r2SCAN+rVV10 run on ordered ReMoS2.5Se1.5 [Pm] (remark: doubtful: it includes the strain energy of another functional's geometry) finished: mixing energy relative to Mo4S5Se3 and Re4S5Se3 in the Pm structure = 42.92 meV/atom